Calculated properties

[MACE-MPA-0 (machine-learned potential)] YScIn₂N₄ (space group R-3m): C44 = 64.97 GPa, Poisson's ratio (Hill) = 0.265, polycrystalline longitudinal sound velocity = 5.953 km s⁻¹, polycrystalline shear wave velocity = 3.366 km s⁻¹, θ_D^el = 473.3 K